With r2SCAN, we obtain for an In atom (bonded to 4 O and 1 H; to 5 O without the defect; 1.96 Å from the defect) at interstitial H (charge -1; as H on metal; nearest metals Zn at 1.6 Å, In at 2.0 Å, Zn at 2.5 Å, Zn at 2.5 Å and Ga at 3.0 Å) in amorphous-phase InGaZnO4 (remark: such values missed their lab check, which had only other elements; a learned potential made the glass; usually not the lowest form at this charge) a ¹¹⁵In nuclear quadrupole coupling constant (C_Q) of 261 MHz and an EFG tensor asymmetry of 0.30.